HSE06-D3(BJ)//r2SCAN+rVV10 gives the etch step (*Si)2(*SiBr)SiBr + Br2(g) → (*Si)2SiBr2 + *SiBr2 (Br2 breaking the Si-Si dimer bond) on Si(100)-(2×1), with one Br on each dimer atom (1.18 nm² cell) (remark: r2SCAN+rVV10 missed its lab check on barriers; a lower path may exist) an energy barrier from the adsorbed state of 1.01 eV, a transition state energy with respect to the separated reactants of 0.73 eV and an overall energy barrier (largest energy rise from any state to any later state) of 1.01 eV.